First-principles data

amorphous GeS2, reaction Ge-S + HBr → Ge-Br + H-S of one molecule with one Ge-S bond, at one 2.27 Å bond picked as typical, with the attacked Ge bonded to 4 S, and the leaving S to 2 Ge at an angle of 82° to the bond, in the product | r²SCAN+rVV10 (remark: a learned potential made the glass) | Bader charge of the attacked Ge 1.39 e | Bader charge of the leaving S -0.31 e | Bader charge of the molecule's Br -0.44 e | Bader charge of the transferred H -0.01 e
amorphous GeSe2, reaction Ge-Se + H2S → Ge-SH + H-Se of one molecule with one Ge-Se bond, at one 2.36 Å bond picked as typical, with the attacked Ge bonded to 4 Se, and the leaving Se to 2 Ge at an angle of 102° to the bond, in the product | r²SCAN+rVV10 (remark: a learned potential made the glass) | Bader charge of the attacked Ge 1.08 e | Bader charge of the leaving Se -0.16 e | Bader charge of the molecule's S -0.36 e | Bader charge of the transferred H -0.03 e
GeSe in the amorphous state, reaction Ge-Se + HF → Ge-F + H-Se of one molecule with one Ge-Se bond, reactant state with the molecule at the site, one scissile bond of 2.55 Å picked for a low-energy TS, attacked Ge centre bearing 2 Se, departing Se bearing 2 Ge at 107° to the scissile bond | r²SCAN+rVV10 (remark: a learned potential made the glass) | Bader charge of the attacked Ge 0.73 e | Bader charge of the leaving Se -0.61 e | Bader charge of the molecule's F -0.81 e | Bader charge of the transferred H 0.67 e